formula, system, theory, remark, ²⁵Mg NQCC [MHz], ∫(ρ↑ − ρ↓) dV over the atom's Voronoi cell [electrons]
rocksalt MgO, "Sn_Mg, charge +1, spin 1/2, about Oh symmetry, nucleus: Mg with 6 O at 2.09 to 2.11 Å, 5.96 Å from the atom with the most spin, mean of 12 alike", DD-PBE0 on HSE06 geometries, this charge is never the stable one, 0.19, 0.001